{"compound": "CH3CH(CH3)NCH/Ni(111) adsorption system", "method": "rev-vdW-DF2", "nearest surface Ni distance from adsorbate C [Å]": 1.86, "nearest surface Ni distance from adsorbate N [Å]": 1.92, "r_max(C–N), adsorbate-internal bonds [Å]": 1.49, "d_max(C-C) within the adsorbate [Å]": 1.53}
{"compound": "adsorbate-free Mo (110) facet", "system": "In atom (bonded to 4 Mo of the surface) of reacted InCl3 (split into In (on Mo) and 3 × Cl (on Mo)), coverage 0.89 per nm²", "method": "r2SCAN ΔSCF on r2SCAN+rVV10 geometries", "remark": "its lab check passed, but had no case like this; its calibration, in a metal, may not carry over; other products may be lower", "Fermi-referenced In 3d5/2 XPS binding energy calibrated to a single measured peak [eV]": 443.20}
{"compound": "the reaction TiCpCl* → Ti(Cp)* + Cl* on Al-terminated Al3Ti(110)", "method": "r2SCAN+rVV10//rev-vdW-DF2", "remark": "the same calculation in rev-vdW-DF2 missed its lab check; may include the slab's own magnetism", "ETS − EIS, with the adsorbed reactant as initial state [eV]": 0.21}
{"compound": "alpha-Ti", "space_group": "P63/mmc", "system": "Ge on Ti's site", "method": "PBEsol", "remark": "this method missed its lab check", "formation energy change ΔE_form for a -1.5% hydrostatic change in cell volume [meV]": -50, "formation energy change ΔE_form for a +1.5% hydrostatic change in cell volume [meV]": 49, "formation energy shift under -2% in-plane biaxial strain on (001) [meV]": -100, "formation energy shift under +2% in-plane biaxial strain on (001) [meV]": 76, "formation energy relative to the unstrained crystal at -1% strain under [100] uniaxial stress [meV]": -14, "formation energy relative to the unstrained crystal at +1% strain under [100] uniaxial stress [meV]": 13}
{"compound": "beta-Ga2O3", "space_group": "C2/m, #12", "system": "niobium on the gallium site, octahedral Ga site, charge +2, no free-carrier scattering, 1e20 defects/cm³", "method": "PBEsol (partly with r2SCAN force constants) + T-matrix and Boltzmann transport", "remark": "the same calculation in r2SCAN missed its lab check on dopants that give free carriers; the defect's scattering is probably a little low; the longest shear waves are probably too slow", "mode-averaged phonon-defect scattering rate at 1 THz with only the interatomic force constants (IFCs) perturbed [ns⁻¹]": 0.82}
{"compound": "gas-phase reaction e + HfOF → HfF + O⁺ + 2e", "method": "PBE0-D3(BJ)//ωB97X-D3(BJ)", "remark": "not checked against measurements", "0 K thermochemical threshold energy [eV]": 21.12}
{"compound": "cyclo[C(CHCH3)CHCHCHCH]* → cyclo[C(CHCH3)CCHCHCH]* + H* on the Si-terminated (111) surface of NiSi2", "method": "rev-vdW-DF2", "length of the breaking C-H bond in the transition state [Å]": 1.56, "ν_imag of the transition state (magnitude, slab frozen) [cm^-1]": 1142, "net adsorbate charge at the transition state from Bader analysis [e]": -1.57, "ΔE_ZPE‡ for the forward reaction [eV]": -0.17}
{"compound": "SiCl2CH3(ads) → CH3(ads) + SiCl2(ads) on C54-phase TiSi2(111) with Si termination", "method": "harmonic transition-state theory on optB88-vdW//rev-vdW-DF2", "remark": "the same calculation in rev-vdW-DF2 missed its lab check on barriers", "base-10 logarithm of the forward reaction rate constant in s⁻¹ at 200 °C": 2.9, "base-10 logarithm of the forward reaction rate constant in s⁻¹ at 300 °C": 4.6, "base-10 logarithm of the forward reaction rate constant in s⁻¹ at 400 °C": 5.8, "base-10 logarithm of the per-site reverse rate constant in s⁻¹ at 300 °C and unit coverages": 7.9}
{"compound": "p-OSG (SiCOH) with 2 CH3 per 3 Si (cell composition Si27C18O45H54)", "system": "one CH4 molecule, at one cell's bottleneck, centred 2.39 Å from the nearest atom of the undisturbed glass, closest contact H to O 2.29 Å", "method": "r2SCAN+rVV10", "remark": "not checked against measurements; the glass is a bond-switching model; a lower path may be missing; the top is approximate, as no saddle converged", "activation energy of permeability (peak of the lowest-barrier path across the glass, gas-phase reference) [eV]": -0.14, "percolation barrier for diffusion through the glass, measured from the deepest site [eV]": 0.11, "ΔZPE (permeation barrier) [eV]": 0.04}
{"compound": "Al", "space_group": "Fm-3m", "system": "Ru on Al's site at the intrinsic stacking fault on (111)", "method": "r2SCAN (VASP)", "Bader charge of Ru at the site nearest the fault plane [e]": -3.2, "minimum Ru–Al separation for the site nearest the fault plane [Å]": 2.725, "Ru off-site displacement (site nearest the fault plane) [Å]": 0.02, "net atomic charge of Ru from Bader analysis, far from the fault [e]": -3.3, "smallest ruthenium–aluminum separation well away from the fault [Å]": 2.745, "off-site shift Δr(Ru) at a site remote from the fault [Å]": 0.00}
{"compound": "a free-standing (100) film of 6 cation layers cut from polar orthorhombic (Pca21) ZrO2", "system": "polar axis c, with 2 × (O replaced by NH) on each face per 26 Å² cell", "method": "r2SCAN+rVV10", "remark": "not checked against measurements", "mean bond length of surface nitrogen with 4 cation neighbours [Å]": 2.18, "mean QTAIM charge of surface N with 4 nearest-neighbour cations [e]": -1.67, "mean bond distance from surface NH2 to its 2 neighbouring cations [Å]": 2.34, "mean Bader charge qB of surface NH2 species shared by 2 metal centres [e]": -0.68, "mean bond length of surface oxygen with 2 cation neighbours [Å]": 2.03, "mean QTAIM charge of surface O with 2 nearest-neighbour cations [e]": -1.29}
{"compound": "tetragonal (P42/nmc) ZrO2 with In on 6.25% of the cation sites and Nb on 6.25% of the cation sites", "system": "stress-free, one quasi-random Zr28In2Nb2O64 cell", "method": "PBEsol", "remark": "the same calculation in r2SCAN+rVV10 missed its lab check", "average low-frequency dielectric constant at constant strain": 67.8, "minimum principal value of the static relative permittivity tensor at fixed strain": 19.2, "second-largest principal static permittivity at constant strain": 91.8, "highest principal static relative permittivity at constant strain": 92.2}
{"compound": "a-HfO2 (6.7 OH/nm²)", "system": "tetrakis(ethylmethylamido)hafnium adsorbed on a full inhibitor layer of aniline (bound by aniline + OH* → C6H6N* + H2O; 4.2 per nm²), less one molecule per cell,, 1.19 nm² cell", "method": "transition-state theory on r2SCAN+rVV10", "remark": "not checked against measurements; crowded by its periodic images; one patch of a glass that a learned potential made; with estimated vibrations", "molecular desorption activation energy from the local Arrhenius slope at 250 °C [eV]": 0.86, "log10 A (s⁻¹), molecular desorption, 250 °C": 20.4, "150 °C rate constant for desorption as the intact molecule, as log10(k/s⁻¹)": 10.1, "250 °C rate constant for desorption as the intact molecule, as log10(k/s⁻¹)": 12.1}
{"compound": "CH2CHCHO* + O* → CH2CHCO* + OH* step on the (0001) surface of Ru", "method": "r2SCAN+rVV10//rev-vdW-DF2", "remark": "the same calculation in rev-vdW-DF2 missed its lab check", "transition-state energy relative to the separately adsorbed reactants [eV]": 1.50}
{"compound": "gas-phase ion-pair formation e⁻ + TiCpCl2 → TiCpCl⁺ + Cl⁻ + e⁻", "method": "CCSD(T)//ωB97X-D3(BJ)", "remark": "not checked against measurements", "0 K thermochemical threshold energy [eV]": 7.81}
{"compound": "3-hexyne adsorbed on amorphous SiO2 with 4.1 Si-CH3 per nm²", "system": "coverage 0.69 per nm², reacted: C7H13 (with CH3 from the surface, on Si)", "method": "ωB97M-V//r2SCAN+rVV10", "remark": "not checked against measurements; one small patch, and a learned potential made the glass; other products may be lower", "reactive adsorption energy relative to the gas-phase molecule (negative = exothermic) [eV]": -1.58}
{"compound": "one La interstitial in carbon-doped oxide (SiCOH) with a methyl-to-Si ratio of 1/3", "system": "charge +1, Fermi level at mid-gap, mean over cells' lowest sites", "method": "DD-PBE0 on r2SCAN geometries", "remark": "not checked against measurements; the glass is a bond-switching model", "incorporation energy relative to an isolated La atom [eV]": -5.40}
{"compound": "SiCl3* → SiCl2* + Cl* on the Si-terminated Mo3Si(110) surface", "method": "harmonic transition-state theory on rev-vdW-DF2", "remark": "this method missed its lab check on barriers", "base-10 logarithm of the forward reaction rate constant in s⁻¹ at 200 °C": 9.5, "base-10 logarithm of the forward reaction rate constant in s⁻¹ at 300 °C": 10.1, "base-10 logarithm of the forward reaction rate constant in s⁻¹ at 400 °C": 10.6, "base-10 logarithm of the per-site reverse rate constant in s⁻¹ at 300 °C and unit coverages": 10.7}
{"compound": "H-covered Ge(110)", "system": "reaction SiHSiH3(g) + H* → SiH2(SiH3)* (insertion in a surface bond) at a surface Ge atom, 1.36 nm² cell", "method": "r2SCAN+rVV10", "d(Si-Ge) of the new bond, product [Å]": 2.39, "d(Si-H) of the new bond, product [Å]": 1.49}
{"compound": "organosilicate glass (SiCOH) with one methyl group to three Si (modelled as Si30C10O55H30)", "system": "one Cl2 molecule", "method": "transition-state theory on rev-vdW-DF2 on r2SCAN+rVV10 geometries", "remark": "not checked against measurements; the glass is a bond-switching model; uncertain by an order of magnitude or more; a real film may be far more permeable; in some cells a lower path may be missing, or the top is approximate, as no saddle converged", "log10 permeability in mol/(m s Pa) at 200 °C (dilute-gas limit, median of 5 cells)": -21.6, "log10 permeability in mol/(m s Pa) at 400 °C (dilute-gas limit, median of 5 cells)": -19.7}
{"compound": "clean (110) surface of RuAl", "system": "N atom (bonded to 2 C and Si, and to Ru of the surface; one of 2 alike) of intact adsorbed SiMe2(NMe2)2, coverage 1.00 per nm²", "method": "RPBE ΔSCF on r2SCAN+rVV10 geometries", "remark": "its lab check passed, but had no case like this; the hole is probably overscreened in this small cell", "Fermi-referenced N 1s XPS binding energy calibrated to a single measured peak [eV]": 399.65}
{"compound": "bare (111) face of copper", "system": "reaction RuO4 → RuO3* + O* at a full inhibitor layer of 3-hexyne (bound by hexyne → C6H9* + ½ H2; 2.7 per nm²), less one molecule per cell,, 1.48 nm² cell, gas at 10 Pa", "method": "transition-state theory on r2SCAN+rVV10", "remark": "not checked against measurements; the product can fall back, so it assumes a further step that takes 1 s; with estimated vibrations", "log10 of the net rate per site in s⁻¹ at 150 °C, ignoring competing reactions": 1.0, "log10 of the net rate per site in s⁻¹ at 250 °C, ignoring competing reactions": 0.9, "log10 of the net rate per site in s⁻¹ at 350 °C, ignoring competing reactions": 0.9}
{"compound": "amorphous In-Ga oxide (In:Ga = 3:1)", "system": "In atom (with a share of the trapped electrons; neighbours O at 2.20, 2.24 and 2.30 Å; nearest metal In at 2.89 Å; 1.87 Å from the defect) at an O vacancy (charge 0; the missing O was bonded to 4 In; nearest metals In at 1.9 Å, In at 2.1 Å, In at 2.3 Å, In at 3.0 Å and Ga at 3.2 Å)", "method": "r²SCAN", "remark": "a learned potential made the glass; it may ionize in a larger cell", "additional s electron count in the atom's sphere compared with its defect-free value": 0.26}
{"compound": "a-InGaZnO4 (cooling rate 270 K/ps)", "system": "Zn atom (bonded to 5 O; to 4 O without the defect; 3.71 Å from the defect) at interstitial H (charge +1; as a hydroxyl; nearest metals Ga at 2.5 Å, In at 2.7 Å, Zn at 3.0 Å, In at 3.2 Å and Ga at 3.6 Å)", "method": "LAK on r2SCAN geometries", "remark": "such values missed their lab check; a learned potential made the glass", "⁶⁷Zn quadrupolar coupling constant C_Q [MHz]": 24.0}